DFT results

FeMn3Si4 (space group #146); r2SCAN; V/N 11.6 A^3/atom
TiGe2 (space group P6222), (22-43) surface; r2SCAN; surface energy γ 1.44 J/m^2
InAgTeSe (space group #24), temperature: 900, bands: hse06, carriers: holes, doping: 19; AMSET without the carriers' screening of phonons (r2SCAN's bands fitted to HSE06's, with spin-orbit coupling); AMSET thermopower at 900 K for 10¹⁹ cm⁻³ hole doping 442 uV/K
Ni3Ca2O8 (space group #12); r2SCAN+U; κph,a (300 K, r2SCAN+U BTE) 15.19 W m⁻¹ K⁻¹; κ_lat,b (300 K, BTE, r²SCAN+U) 21.10 W m⁻¹ K⁻¹; c-axis lattice thermal conductivity at 300 K from the Boltzmann transport equation with r2SCAN+U 23.46 W m⁻¹ K⁻¹; phonon thermal conductivity κph in the direction where it is highest, from the Boltzmann equation with r2SCAN+U at 300 K 23.61 W m⁻¹ K⁻¹; r2SCAN+U BTE phonon MFP at 50% thermal conductivity accumulation at 300 K 72.4 nm; average lattice thermal conductivity of the isotopically pure crystal at 300 K (BTE, r2SCAN+U) 20.24 W m⁻¹ K⁻¹
CrAlLa3S7 (space group #173); r2SCAN; magnetic moment per atom 0.00 Bohr magnetons per atom
NbSbO5 (space group P-1), temperature: 300, grain: 50; HSE06; c-axis κl at T = 300 K obtained by solving the BTE at the HSE06 level 12.64 W m⁻¹ K⁻¹
ordered Mg0.5Zn0.5Sb2(001) (space group #14); r2SCAN+rVV10; surface energy γ 0.44 J/m^2
MgCs2Cl4 (space group #62); r2SCAN; modulus of rigidity (G) 5 GPa; Young's modulus E 14 GPa